Calculated properties

## zinc blende BP in F-43m, Mg_i, with the pure elements as reservoirs
rev-vdW-DF2 with HSE06 band edges results
remark: a lower state may be missing; not checked against measurements
formation energy with Fermi level in mid gap: 5.32 eV
most stable charge with Fermi level in mid gap: 2 e

## InGaZnO4 (amorphous, quench rate = 270 K/ps), Ga atom (neighbours O at 1.92, 1.93, 2.01, 2.15 and 2.33 Å; H at 1.67 Å; nearest metal Ga at 2.83 Å; 1.67 Å from the defect) at an O vacancy holding one H (charge +1; as H on metal; the missing O was bonded to 1 In, 1 Ga and 2 Zn; nearest metals Ga at 1.9 Å, In at 2.2 Å, Zn at 2.3 Å, Zn at 2.5 Å and Zn at 3.6 Å)
LAK on r2SCAN geometries results
remark: such values missed their lab check; a learned potential made the glass; includes a lasting rearrangement of the glass
quadrupole coupling C_Q of ⁷¹Ga: -18.6 MHz
field-gradient asymmetry η: 0.33

## hexagonal Ru in P63/mmc, H interstitial at the (0001) I1 stacking fault
RPBE on r2SCAN geometries results
remark: not checked against measurements
segregation energy (on the lowest site in the fault, negative if bound): -0.077 eV

## a single Ti adatom on Ti(0001) under 1.5% of biaxial compression
r2SCAN+rVV10 results
remark: this method missed its lab check on metal adatoms
adsorption energy from the free atom (negative if bound): -4.314 eV

## gaseous Rh(SiH3)(CO)3, name: tricarbonyl(silyl)rhodium
ωB97M-V//ωB97X-D3(BJ) results
remark: not checked against measurements
vertical ionization energy: 8.52 eV
adiabatic ionization energy: 8.07 eV
vertical electron affinity: 1.12 eV
adiabatic electron affinity: 1.47 eV
anion vertical detachment energy: 2.34 eV

## monoclinic HfO2 in P21/c, Cr on Hf's site, net spin 2 μB at charge +2 and 1 μB at charge +1
HISS results
remark: the same atoms are lower as another defect; the host itself traps this carrier about as well; this method missed its lab check
transition level above valence band (+2/+1): 0.83 eV
transition level below conduction band (+2/+1): 5.75 eV

## monoclinic WO3 in P21/c, Al_i, with the pure elements as reservoirs
HSE06 results
remark: a lower state may be missing; not checked against measurements
formation energy with Fermi level in mid gap: -6.53 eV
most stable charge with Fermi level in mid gap: 3 e
formation energy with Fermi level at valence band top (charge +3): -11.18 eV
formation energy with Fermi level at valence band top (charge +2): -8.22 eV

## hfac adsorbed on Ir(111), hfac: hexafluoroacetylacetonate
RPBE//rev-vdW-DF2 results
remark: the same calculation in rev-vdW-DF2 missed its lab check
formation energy (against H2O(g), CH4(g), HF(g) and H2(g)): 12.17 eV

## free-electron capture by gas-phase C2H2 with loss of neutral CH to form CH⁻, parent molecule: acetylene
CCSD(T)//ωB97X-D3(BJ) results
remark: not checked against measurements
thermochemical threshold energy at 0 K: 8.58 eV

## aluminum-doped Hf0.5Zr0.5O2, monoclinic P21/c polymorph, 18.8% cation-site substitution, 4.69% of O sites vacant as compensation, stress-free, one quasi-random Hf13Zr13Al6O61 cell
r2SCAN+rVV10 results
mean static permittivity (at fixed strain): 18.5
lowest principal static permittivity (at fixed strain): 15.8
middle principal static permittivity (at fixed strain): 19.3
highest principal static permittivity (at fixed strain): 20.4

## amorphous indium-gallium oxide (1:5 In:Ga), Ga atom (bonded to 4 O; 2.80 Å from the defect) at an O vacancy holding two H (charge +2; as one H on metal and a hydroxyl; the missing O was bonded to 3 Ga; nearest metals Ga at 2.0 Å, Ga at 2.2 Å, Ga at 2.6 Å, Ga at 3.2 Å and Ga at 3.4 Å)
HSE06 on r2SCAN geometries results
remark: such values missed their lab check; a learned potential made the glass
quadrupole coupling C_Q of ⁷¹Ga: 10.6 MHz

## mitrofanovite Pt3Te4 in R-3m, r2SCAN structure
LAK + Boltzmann transport with a constant relaxation time results
remark: the same calculation in r2SCAN missed its lab check on Hall coefficients for a constant mean free path; without dispersion, so weakly bound layers or chains may lie too far apart; so anisotropic that a polycrystal's value can lie far from the mean
ordinary weak-field Hall coefficient at 295 K (negative if electron-like) (field along a): 4.45 ×10⁻¹⁰ m³/C
ordinary weak-field Hall coefficient at 295 K (negative if electron-like) (field along c): 5.24 ×10⁻¹⁰ m³/C
ordinary weak-field Hall coefficient at 295 K (negative if electron-like) (averaged over directions): 4.71 ×10⁻¹⁰ m³/C

## bare C54-TiSi2(001), C atom (bonded to 3 H and C; 2.5 Å above the adsorbate-free surface's top heavy atom) of intact adsorbed acetone, coverage 0.64 per nm²
RPBE ΔSCF on r2SCAN+rVV10 geometries results
remark: its lab check passed, but had no case like this; the thin slab distorts; the surface is metastable, as it has a lower form
core-level C 1s binding energy (from the Fermi level, calibrated to one measured line): 285.25 eV

## α-quartz SiO2 in P3221, B on Si's site next to Sn on Si's site, charge -1, atom: B with 4 O at 1.46 to 1.48 Å, part of the defect
HSE06 ΔSCF on r2SCAN geometries results
remark: such values missed their lab check, which had only other elements
core-level B 1s binding-energy shift (relative to B on Si's site at charge -1): -0.21 eV

## near-interface N_O with added F in a-SiO2/a-InGaZnO4 (model 2), 3.5 Å into the amorphous InGaZnO4 from interface 1
TASK results
remark: one site in one model; includes a wider rearrangement of the stack; an unsure charge correction; the same calculation in HSE06 missed its lab check
transition level above valence band of amorphous InGaZnO4 (+3/+1): 1.41 eV
transition level above valence band of amorphous InGaZnO4 (+3/-2): 1.32 eV

## Mo_i in amorphous Mo2C, relaxed from the largest voids, mean over sites
r2SCAN results
remark: a learned potential made the glass
Bader charge of Mo (at the easiest hop's saddle): 0.58 e
Bader volume of Mo (at the easiest hop's saddle): 14.5 Å³
magnetic moment of Mo (at the easiest hop's saddle): 0.0 μB
distance from Mo to its nearest atom (at the easiest hop's saddle): 2.11 Å